CaCuOS [#47], at 5 GPa by GGA-PBE (remark: doubtful) → electronic density of states near the Fermi level (within about 0.2 eV) 0.246 states/eV per atom
C3Ge2Si5 [#160], +2% biaxial strain in the (0001) plane by GGA-PBE (remark: doubtful) → E_strain 7.433 meV per atom